Relaxed structures from a DFT study of the asymmetric 26.5° grain boundary (7 -12 4)/(-13 -6 2) (Σ19) in fcc Cu

They can include metastable forms and reference structures, such as a clean host or a free molecule. Learned potentials proposed many of the starting structures, and made any amorphous part.

A form of the boundary (Cu236), relaxed in r2SCAN:
236
Lattice="5.6536 0 0.0034 1.1307 16.3466 -0.0101 -2.3157 7.1734 29.6253" pbc="T T T"
Cu 1.987 5.169 0.03
Cu 0.841 0.921 0.172
Cu 3.688 7.003 0.378
Cu 6.505 13.03 0.392
Cu 2.535 2.769 0.569
Cu 5.371 8.808 0.642
Cu 2.55 14.882 0.801
Cu 4.247 4.624 1.012
Cu 1.404 10.629 0.952
Cu 3.1 0.367 1.158
Cu 5.943 6.455 1.417
Cu 3.109 12.484 1.36
Cu 4.782 2.208 1.535
Cu 1.985 8.267 1.695
Cu 4.804 14.326 1.81
Cu 3.671 10.08 1.948
Cu 0.841 4.072 1.972
Cu 6.48 16.156 2.16
Cu 5.364 11.928 2.318
Cu 2.565 5.935 2.387
Cu 1.383 1.653 2.485
Cu 4.263 7.736 2.742
Cu 1.422 13.804 2.749
Cu 3.095 3.525 2.926
Cu 5.938 9.526 2.964
Cu 3.114 15.631 3.149
Cu 1.982 11.377 3.267
Cu 4.802 5.367 3.443
Cu 3.634 1.079 3.482
Cu 5.314 2.939 3.848
Cu 0.842 7.215 3.811
Cu 3.677 13.233 3.762
Cu 2.586 9.004 4.025
Cu 1.429 4.865 4.295
Cu 4.241 10.8 4.252
Cu 5.311 15.062 4.257
Cu 1.365 16.874 4.462
Cu 5.957 12.707 4.611
Cu 1.919 2.378 4.757
Cu 3.145 6.687 4.791
Cu 2.032 14.58 5.101
Cu 4.827 8.478 5.216
Cu 0.851 10.271 5.202
Cu 3.612 4.271 5.374
Cu 2.524 12.079 5.591
Cu 3.628 16.368 5.627
Cu 4.129 1.802 5.765
Cu 0.241 3.764 6.042
Cu 5.286 6.174 5.978
Cu 1.503 8.028 6.123
Cu 3.173 9.814 6.405
Cu 4.805 11.656 6.423
Cu 4.031 14.002 6.597
Cu 5.879 15.749 6.629
Cu 1.896 5.645 6.66
Cu 1.762 17.709 6.691
Cu 1.002 13.425 6.866
Cu 2.345 2.969 7.052
Cu 3.589 7.382 7.37
Cu 0.989 10.725 7.513
Cu 2.465 15.672 7.737
Cu 4.519 2.986 7.831
Cu 0.089 8.433 7.989
Cu 3.035 11.87 7.998
Cu 4.529 17.122 8.157
Cu 0.851 4.22 8.336
Cu 3.24 4.992 8.527
Cu 5.302 12.685 8.584
Cu 2.489 9.299 8.67
Cu -0.347 6.183 8.893
Cu 1.933 13.727 9.039
Cu 1.553 18.026 9.028
Cu 4.709 10.385 9.122
Cu 4.237 14.754 9.199
Cu 1.936 6.986 9.298
Cu 2.59 2.779 9.511
Cu 0.773 15.783 9.658
Cu 1.381 11.399 9.814
Cu 4.166 8.068 9.934
Cu 4.846 3.806 10.069
Cu 3.135 16.711 10.233
Cu 3.637 12.452 10.328
Cu 0.771 9.054 10.429
Cu 1.449 4.828 10.523
Cu 5.37 17.781 10.722
Cu 0.249 13.496 10.795
Cu 3.669 5.809 10.885
Cu 3.07 10.092 11.02
Cu 2.542 14.504 11.241
Cu 0.247 6.795 11.329
Cu 2.002 18.812 11.322
Cu 5.325 11.123 11.55
Cu 4.805 15.497 11.647
Cu 3.12 3.494 11.84
Cu 2.483 7.787 11.797
Cu 1.947 12.173 12.111
Cu 1.397 16.504 12.104
Cu -0.278 4.523 12.344
Cu 4.757 8.799 12.323
Cu 4.229 13.2 12.618
Cu 3.673 17.504 12.611
Cu 1.976 5.531 12.811
Cu 1.367 9.825 12.83
Cu 0.848 14.224 13.1
Cu 0.273 18.527 13.118
Cu 4.213 6.532 13.249
Cu 3.642 10.856 13.374
Cu 3.11 15.233 13.561
Cu 0.81 7.53 13.712
Cu 2.536 19.554 13.651
Cu 0.259 11.888 13.906
Cu 5.367 16.233 14.019
Cu 3.664 4.232 14.166
Cu 3.063 8.538 14.185
Cu 2.537 12.921 14.441
Cu 1.963 17.239 14.48
Cu 0.266 5.254 14.667
Cu -0.321 9.553 14.682
Cu 4.808 13.947 14.949
Cu 4.221 18.246 14.965
Cu 2.523 6.262 15.151
Cu 1.95 10.579 15.19
Cu 1.423 14.963 15.446
Cu 0.822 19.269 15.466
Cu -0.881 7.267 15.612
Cu 4.228 11.612 15.725
Cu 3.676 15.97 15.919
Cu 1.951 3.947 15.98
Cu 1.376 8.267 16.071
Cu 0.844 12.644 16.257
Cu 0.273 16.969 16.382
Cu 4.213 4.974 16.513
Cu 3.639 9.276 16.532
Cu 3.119 13.676 16.802
Cu 2.51 17.969 16.821
Cu 0.813 5.997 17.021
Cu 0.257 10.3 17.014
Cu -0.27 14.702 17.308
Cu 4.765 18.978 17.287
Cu 3.09 6.996 17.528
Cu 2.54 11.327 17.521
Cu 2.004 15.713 17.834
Cu 1.366 20.007 17.791
Cu -0.319 8.004 17.985
Cu -0.839 12.377 18.081
Cu 2.484 4.689 18.31
Cu 4.239 16.705 18.302
Cu 1.944 8.997 18.391
Cu 1.416 13.408 18.611
Cu 0.817 17.691 18.746
Cu 4.237 10.004 18.837
Cu -0.883 5.719 18.91
Cu 3.038 18.673 19.108
Cu 3.715 14.447 19.202
Cu 0.85 11.049 19.303
Cu 1.351 6.79 19.399
Cu -0.36 19.694 19.563
Cu 0.321 15.432 19.698
Cu 3.105 12.101 19.817
Cu 3.714 7.718 19.974
Cu 1.896 20.721 20.121
Cu 2.551 16.514 20.334
Cu 0.249 8.746 20.433
Cu -0.223 13.115 20.509
Cu 2.933 5.474 20.604
Cu 2.553 9.773 20.592
Cu 4.833 17.317 20.739
Cu -0.815 10.816 21.048
Cu 1.998 14.201 20.961
Cu 1.247 18.509 21.105
Cu 3.635 19.281 21.296
Cu -0.043 6.379 21.474
Cu 1.451 11.63 21.633
Cu 4.398 15.067 21.642
Cu -0.032 20.515 21.8
Cu 2.021 7.829 21.895
Cu 3.498 12.775 22.118
Cu 0.898 16.118 22.261
Cu 2.142 20.532 22.58
Cu 3.484 10.076 22.765
Cu 2.725 5.791 22.94
Cu -1.393 7.751 23.002
Cu 0.455 9.498 23.034
Cu 2.591 17.855 22.971
Cu -0.319 11.844 23.209
Cu 1.313 13.686 23.226
Cu 2.984 15.472 23.509
Cu 4.245 19.737 23.589
Cu -0.799 17.327 23.654
Cu 0.358 21.698 23.867
Cu 0.859 7.132 24.004
Cu 1.962 11.421 24.04
Cu 0.874 19.229 24.257
Cu 3.635 13.229 24.429
Cu -0.34 15.022 24.416
Cu 2.455 8.921 24.531
Cu 1.342 16.814 24.84
Cu 2.568 21.122 24.874
Cu -1.471 10.794 25.02
Cu 3.122 6.626 25.17
Cu 3.058 18.636 25.336
Cu -0.825 8.439 25.374
Cu 0.246 12.7 25.38
Cu 1.901 14.497 25.606
Cu 3.645 16.286 25.82
Cu -0.827 20.562 25.784
Cu 0.81 10.267 25.87
Cu 0.853 22.421 26.149
Cu -0.315 18.134 26.188
Cu 2.504 12.124 26.365
Cu 1.373 7.869 26.482
Cu -1.452 13.974 26.667
Cu 1.391 19.975 26.705
Cu 3.065 9.696 26.882
Cu 0.223 15.764 26.889
Cu 3.104 21.847 27.146
Cu 1.922 17.565 27.245
Cu -0.877 11.573 27.313
Cu -1.994 7.345 27.471
Cu 0.815 13.42 27.684
Cu 3.646 19.428 27.659
Cu -0.318 9.174 27.822
Cu 2.502 15.233 27.937
Cu -0.295 21.292 28.096
Cu -1.457 17.045 28.214
Cu 1.378 11.016 28.272
Cu 1.386 23.133 28.473
Cu 0.239 18.876 28.62
Cu 3.083 12.871 28.679
Cu 1.936 8.619 28.83
Cu -0.885 14.692 28.99
Cu 1.951 20.731 29.062
Cu -2.019 10.47 29.24
Cu 0.799 16.497 29.253
Cu 3.645 22.579 29.46
Cu 2.5 18.332 29.601

A form of the boundary (Cu234), relaxed in r2SCAN:
234
Lattice="5.6536 0 0.0058 1.1307 16.3466 -0.0017 -2.6455 7.8232 29.4367" pbc="T T T"
Cu 1.99 5.169 0.019
Cu 0.838 0.911 0.149
Cu 3.688 7.007 0.373
Cu 0.857 13.042 0.418
Cu 2.531 2.751 0.523
Cu 5.368 8.806 0.643
Cu 2.561 14.901 0.838
Cu 4.248 4.619 0.97
Cu 1.394 10.62 0.958
Cu 3.116 0.371 1.172
Cu 5.937 6.454 1.412
Cu 3.105 12.488 1.383
Cu 4.786 2.19 1.501
Cu 1.971 8.263 1.704
Cu 0.833 4.054 1.922
Cu 3.658 10.068 1.95
Cu 4.818 14.343 1.856
Cu 6.5 16.17 2.23
Cu 5.346 11.915 2.302
Cu 2.557 5.931 2.361
Cu 1.398 1.643 2.477
Cu 4.247 7.739 2.739
Cu 3.106 3.511 2.848
Cu 1.434 13.815 2.76
Cu 5.916 9.514 2.979
Cu 3.143 15.67 3.189
Cu 1.959 11.351 3.258
Cu 4.793 5.353 3.393
Cu 3.689 1.093 3.538
Cu 5.325 2.914 3.81
Cu 0.803 7.187 3.829
Cu 3.665 13.252 3.771
Cu 2.541 8.994 4.044
Cu 1.411 4.827 4.218
Cu 4.203 10.795 4.247
Cu 5.326 15.084 4.355
Cu 5.925 12.683 4.532
Cu 1.409 16.944 4.634
Cu 1.972 2.405 4.716
Cu 3.145 6.673 4.739
Cu 2.022 14.65 5.081
Cu 4.77 8.446 5.24
Cu 0.774 10.256 5.24
Cu 3.599 4.205 5.256
Cu 2.438 12.114 5.533
Cu 3.672 16.472 5.633
Cu 4.253 1.815 5.927
Cu 0.242 3.688 5.983
Cu 1.426 7.986 6.122
Cu 5.185 6.1 6.155
Cu 3.106 9.882 6.378
Cu 4.669 11.82 6.374
Cu 1.943 5.584 6.497
Cu 0.881 13.46 6.726
Cu 3.792 14.182 6.715
Cu 5.82 15.777 6.817
Cu 1.929 2.354 7.072
Cu 3.472 7.537 7.363
Cu 0.874 10.978 7.476
Cu 4.067 3.565 7.599
Cu 2.395 16.299 7.692
Cu -0.056 8.709 7.876
Cu 2.903 12.108 7.947
Cu 0.721 4.384 8.171
Cu 4.652 17.386 8.255
Cu 5.156 13 8.505
Cu 2.961 5.419 8.623
Cu 2.378 9.59 8.635
Cu 1.228 18.381 8.715
Cu -0.458 6.392 8.827
Cu 1.828 14.136 8.802
Cu 4.59 10.683 9.05
Cu 4.107 15.1 9.132
Cu 1.731 7.376 9.318
Cu 2.394 3.068 9.396
Cu 0.671 16.109 9.599
Cu 1.244 11.763 9.735
Cu 4.653 4.101 9.921
Cu 4.054 8.341 9.855
Cu 2.922 17.095 10.103
Cu 3.48 12.807 10.226
Cu 1.245 5.131 10.41
Cu 0.622 9.409 10.364
Cu 5.208 18.107 10.648
Cu 0.13 13.843 10.676
Cu 3.512 6.129 10.866
Cu 2.935 10.43 10.934
Cu 2.387 14.844 11.104
Cu 1.806 19.123 11.175
Cu 0.099 7.123 11.273
Cu 5.174 11.474 11.455
Cu 4.631 15.836 11.537
Cu 2.94 3.809 11.724
Cu 2.341 8.134 11.733
Cu 1.801 12.514 12.019
Cu 1.234 16.828 12.021
Cu -0.448 4.832 12.235
Cu 4.612 9.137 12.245
Cu 4.08 13.54 12.506
Cu 3.493 17.837 12.507
Cu 1.809 5.854 12.717
Cu 1.216 10.169 12.745
Cu 0.687 14.557 12.987
Cu 0.106 18.854 13.024
Cu 4.063 6.864 13.182
Cu 3.492 11.194 13.284
Cu 2.945 15.559 13.449
Cu 2.368 19.878 13.544
Cu 0.664 7.87 13.636
Cu 0.103 12.222 13.81
Cu 5.195 16.562 13.912
Cu 3.501 4.558 14.063
Cu 2.915 8.879 14.107
Cu 2.378 13.253 14.337
Cu 1.8 17.568 14.386
Cu 0.111 5.582 14.569
Cu -0.474 9.89 14.601
Cu 4.643 14.274 14.84
Cu 4.058 18.583 14.872
Cu 2.369 6.597 15.055
Cu 1.791 10.911 15.103
Cu 1.254 15.286 15.334
Cu 0.668 19.607 15.377
Cu -1.026 7.602 15.529
Cu 4.066 11.943 15.631
Cu 3.505 16.295 15.804
Cu 1.801 4.287 15.897
Cu 1.224 8.606 15.992
Cu 0.677 12.971 16.156
Cu 0.106 17.3 16.259
Cu 4.063 5.311 16.416
Cu 3.482 9.608 16.453
Cu 2.952 13.995 16.695
Cu 2.36 18.31 16.724
Cu 0.675 6.328 16.934
Cu 0.089 10.625 16.935
Cu -0.443 15.028 17.196
Cu 4.617 19.332 17.206
Cu 2.935 7.336 17.419
Cu 2.368 11.65 17.421
Cu 1.828 16.031 17.707
Cu 1.229 20.356 17.717
Cu -0.463 8.328 17.904
Cu -1.005 12.69 17.985
Cu 4.07 17.042 18.167
Cu 2.363 5.041 18.266
Cu 1.782 9.32 18.336
Cu 1.234 13.734 18.506
Cu 0.657 18.036 18.575
Cu -1.039 6.058 18.792
Cu 4.039 10.322 18.765
Cu 2.924 19.034 19.031
Cu 3.547 14.755 19.077
Cu 0.689 11.357 19.215
Cu 1.247 7.069 19.338
Cu -0.484 20.063 19.52
Cu 0.114 15.823 19.586
Cu 2.925 12.401 19.706
Cu 3.498 8.055 19.841
Cu 1.775 21.096 20.044
Cu 2.438 16.789 20.123
Cu 0.062 9.064 20.309
Cu -0.421 13.482 20.39
Cu 2.341 10.029 20.638
Cu 4.626 17.773 20.614
Cu 2.941 5.784 20.725
Cu 1.791 14.574 20.806
Cu 1.208 18.746 20.818
Cu -0.987 11.164 20.936
Cu -0.483 6.778 21.185
Cu 3.448 19.78 21.27
Cu 1.266 12.056 21.494
Cu 4.225 15.455 21.565
Cu 1.773 7.866 21.748
Cu 0.102 20.6 21.841
Cu 3.295 13.187 21.965
Cu 0.696 16.628 22.078
Cu 2.24 21.811 22.368
Cu -1.652 8.388 22.624
Cu 0.377 9.983 22.726
Cu 3.287 10.704 22.715
Cu 2.226 18.581 22.944
Cu -0.5 12.345 23.067
Cu 1.062 14.283 23.063
Cu 2.743 16.178 23.319
Cu -1.016 18.065 23.286
Cu 3.927 20.476 23.458
Cu -0.084 22.35 23.514
Cu 0.497 7.692 23.808
Cu 1.731 12.051 23.907
Cu 3.395 13.909 24.201
Cu -0.601 15.719 24.201
Cu 0.57 19.959 24.185
Cu 2.147 9.514 24.36
Cu 1.023 17.492 24.702
Cu 2.197 21.759 24.724
Cu 2.76 7.22 24.807
Cu -1.756 11.482 24.909
Cu -1.157 9.081 25.086
Cu -0.034 13.37 25.194
Cu 2.758 19.338 25.223
Cu 1.628 15.171 25.397
Cu 3.366 16.977 25.612
Cu -1.156 21.25 25.631
Cu 0.504 10.912 25.67
Cu 0.48 23.071 25.903
Cu -0.624 18.811 26.047
Cu 2.21 12.813 26.182
Cu 1.026 8.494 26.252
Cu -1.747 14.651 26.461
Cu 1.063 20.654 26.592
Cu 2.735 10.35 26.681
Cu -0.078 16.426 26.701
Cu 2.771 22.521 26.963
Cu -1.177 12.25 27.139
Cu 1.612 18.234 27.08
Cu -2.331 7.994 27.211
Cu 0.511 14.096 27.491
Cu 3.335 20.111 27.519
Cu -0.649 9.822 27.585
Cu 2.198 15.902 27.737
Cu -0.618 21.974 27.94
Cu -1.768 17.711 28.029
Cu 1.064 11.676 28.058
Cu 1.053 23.794 28.268
Cu 2.775 13.544 28.483
Cu -0.079 19.546 28.471
Cu 1.608 9.263 28.603
Cu -1.2 15.358 28.798
Cu 1.638 21.413 28.918
Cu -2.341 11.122 29.017
Cu 0.481 17.158 29.068
Cu 3.331 23.254 29.292
Cu 2.179 18.996 29.421

A form of the boundary (Cu238), relaxed in r2SCAN:
238
Lattice="5.6536 0 0.0046 1.1307 16.3466 -0.0057 2.6118 7.3454 29.8903" pbc="T T T"
Cu 0.846 0.902 0.132
Cu 4.784 11.197 0.052
Cu 3.686 6.986 0.366
Cu 2.535 2.721 0.462
Cu 6.497 13.065 0.497
Cu 5.354 8.8 0.682
Cu 4.249 4.583 0.885
Cu 2.549 14.917 0.878
Cu 1.388 10.642 1.014
Cu 3.111 0.366 1.182
Cu 5.962 6.455 1.316
Cu 3.101 12.515 1.45
Cu 4.802 2.169 1.458
Cu 2.003 8.284 1.664
Cu 0.85 4.02 1.836
Cu 4.795 14.364 1.915
Cu 3.652 10.079 1.998
Cu 6.49 16.189 2.249
Cu 2.569 5.885 2.325
Cu 5.329 11.938 2.382
Cu 1.417 1.625 2.488
Cu 3.111 3.446 2.771
Cu 4.225 7.707 2.794
Cu 1.41 13.835 2.819
Cu 5.907 9.531 2.995
Cu 4.835 5.339 3.2
Cu 1.948 11.383 3.306
Cu 3.094 15.666 3.261
Cu 3.66 1.092 3.562
Cu 0.937 7.24 3.628
Cu 5.376 2.86 3.758
Cu 3.631 13.267 3.856
Cu 2.553 9.011 4.091
Cu 1.435 4.713 4.161
Cu 4.172 10.807 4.309
Cu 5.292 15.122 4.347
Cu 5.898 12.732 4.618
Cu 7.039 16.944 4.682
Cu 1.983 2.396 4.823
Cu 3.742 4.164 5.003
Cu 3.036 6.575 5
Cu 4.744 8.438 5.227
Cu 6.389 10.337 5.229
Cu 1.923 14.601 5.179
Cu 5.602 6.12 5.408
Cu 2.408 12.075 5.615
Cu 3.548 16.347 5.743
Cu 4.128 1.652 5.969
Cu 5.708 3.484 6.071
Cu 1.392 8.189 6.118
Cu 4.628 11.832 6.436
Cu 2.084 4.542 6.579
Cu 3.173 9.834 6.557
Cu 5.706 15.653 6.799
Cu 6.518 13.359 6.895
Cu 3.633 14.074 6.907
Cu 4.315 5.381 7.13
Cu 1.621 2.007 7.188
Cu 6.615 6.384 7.577
Cu 6.364 10.745 7.558
Cu 3.26 7.485 7.651
Cu 3.806 3.134 7.804
Cu 2.213 15.984 7.845
Cu 2.777 11.903 8.049
Cu 5.491 8.482 8.147
Cu 6.096 4.085 8.384
Cu 4.44 17.072 8.363
Cu 5.032 12.799 8.627
Cu 2.2 9.409 8.805
Cu 2.687 5.163 8.894
Cu 6.663 18.074 8.921
Cu 1.669 13.86 9.041
Cu 4.435 10.468 9.211
Cu 4.95 6.196 9.323
Cu 3.912 14.831 9.348
Cu 2.139 2.778 9.571
Cu 1.598 7.204 9.755
Cu 6.121 15.828 9.777
Cu 6.733 11.507 9.866
Cu 4.398 3.835 10.135
Cu 3.87 8.193 10.154
Cu 2.716 16.815 10.277
Cu 3.326 12.535 10.38
Cu 6.105 9.205 10.626
Cu 6.664 4.876 10.664
Cu 4.981 17.836 10.813
Cu 5.592 13.569 10.855
Cu 3.291 5.902 11.161
Cu 2.751 10.205 11.152
Cu 2.192 14.574 11.306
Cu 7.233 18.867 11.367
Cu 5.561 6.919 11.614
Cu 5.002 11.227 11.654
Cu 4.431 15.572 11.722
Cu 2.712 3.556 11.928
Cu 2.168 7.93 12.065
Cu 7.269 12.254 12.193
Cu 6.678 16.572 12.197
Cu 4.984 4.588 12.47
Cu 4.43 8.927 12.531
Cu 3.881 13.274 12.686
Cu 3.281 17.583 12.689
Cu 1.601 5.616 12.982
Cu 6.687 9.943 13.008
Cu 6.133 14.293 13.162
Cu 5.545 18.605 13.215
Cu 3.869 6.635 13.471
Cu 3.302 10.956 13.515
Cu 2.735 15.301 13.621
Cu 7.812 19.632 13.755
Cu 6.13 7.648 13.938
Cu 5.562 11.975 14.021
Cu 4.985 16.308 14.082
Cu 3.295 4.314 14.296
Cu 2.731 8.657 14.401
Cu 2.171 12.998 14.528
Cu 7.244 17.32 14.566
Cu 5.565 5.341 14.823
Cu 4.99 9.667 14.876
Cu 4.431 14.013 15.015
Cu 3.855 18.339 15.068
Cu 2.176 6.36 15.326
Cu 7.249 10.682 15.364
Cu 6.689 15.023 15.49
Cu 6.125 19.366 15.595
Cu 4.435 7.372 15.81
Cu 3.858 11.705 15.87
Cu 3.29 16.032 15.953
Cu 1.608 4.048 16.136
Cu 6.685 8.379 16.27
Cu 6.119 12.724 16.377
Cu 5.551 17.045 16.42
Cu 3.875 5.075 16.676
Cu 3.287 9.387 16.73
Cu 2.733 13.737 16.883
Cu 7.819 18.064 16.909
Cu 6.139 6.097 17.202
Cu 5.539 10.406 17.205
Cu 4.99 14.753 17.36
Cu 4.437 19.092 17.422
Cu 2.742 7.108 17.694
Cu 2.151 11.425 17.699
Cu 7.252 15.75 17.826
Cu 6.708 20.124 17.964
Cu 4.989 8.108 18.169
Cu 4.418 12.453 18.237
Cu 3.859 16.761 18.277
Cu 2.187 4.813 18.524
Cu 7.228 9.105 18.585
Cu 6.669 13.475 18.739
Cu 6.129 17.777 18.73
Cu 3.828 10.111 19.036
Cu 4.439 5.844 19.078
Cu 2.756 18.804 19.227
Cu 3.315 14.475 19.265
Cu 6.094 11.145 19.511
Cu 6.704 6.865 19.615
Cu 5.55 15.487 19.738
Cu 5.022 19.845 19.756
Cu 2.687 12.173 20.025
Cu 3.3 7.852 20.114
Cu 7.822 16.476 20.136
Cu 7.282 20.902 20.32
Cu 5.508 8.849 20.543
Cu 4.47 17.484 20.568
Cu 4.985 13.212 20.68
Cu 7.751 9.82 20.85
Cu 2.757 5.606 20.97
Cu 6.734 18.517 20.997
Cu 7.22 14.271 21.086
Cu 4.388 10.881 21.264
Cu 4.98 6.608 21.528
Cu 3.325 19.594 21.507
Cu 3.929 15.198 21.744
Cu 6.644 11.777 21.843
Cu 7.208 7.695 22.046
Cu 5.614 20.546 22.087
Cu 6.161 16.195 22.24
Cu 3.056 12.934 22.333
Cu 2.805 17.296 22.314
Cu 7.8 21.673 22.703
Cu 5.105 18.299 22.761
Cu 5.787 9.606 22.984
Cu 2.902 10.321 22.996
Cu 3.714 8.027 23.092
Cu 6.247 13.846 23.334
Cu 7.337 19.138 23.312
Cu 4.793 11.848 23.456
Cu 8.028 15.491 23.773
Cu 3.712 20.196 23.82
Cu 5.293 22.028 23.922
Cu 5.872 7.333 24.148
Cu 7.012 11.605 24.276
Cu 3.818 17.56 24.484
Cu 7.498 9.079 24.712
Cu 3.031 13.343 24.662
Cu 4.677 15.242 24.664
Cu 6.385 17.105 24.891
Cu 5.679 19.516 24.888
Cu 7.437 21.284 25.068
Cu 2.381 6.736 25.209
Cu 3.522 10.948 25.273
Cu 4.128 8.558 25.544
Cu 5.248 12.873 25.582
Cu 7.986 18.967 25.731
Cu 6.867 14.669 25.8
Cu 5.789 10.413 26.035
Cu 4.045 20.82 26.133
Cu 8.484 16.44 26.264
Cu 5.761 22.588 26.329
Cu 6.326 8.014 26.63
Cu 7.472 12.296 26.585
Cu 4.585 18.341 26.691
Cu 3.513 14.149 26.896
Cu 8.01 9.845 27.072
Cu 5.195 15.973 27.097
Cu 6.309 20.234 27.12
Cu 8.003 22.054 27.404
Cu 4.091 11.742 27.509
Cu 2.93 7.491 27.642
Cu 6.851 17.795 27.566
Cu 5.769 13.601 27.894
Cu 4.625 9.316 27.976
Cu 8.57 19.66 28.055
Cu 7.417 15.396 28.227
Cu 6.32 11.165 28.441
Cu 4.618 21.511 28.434
Cu 3.458 17.225 28.575
Cu 6.309 23.314 28.709
Cu 8.032 13.038 28.877
Cu 6.871 8.763 29.013
Cu 5.171 19.096 29.007
Cu 4.066 14.88 29.209
Cu 2.923 10.615 29.394
Cu 6.885 20.959 29.43
Cu 5.734 16.694 29.525
Cu 4.636 12.483 29.839
Cu 8.574 22.777 29.759
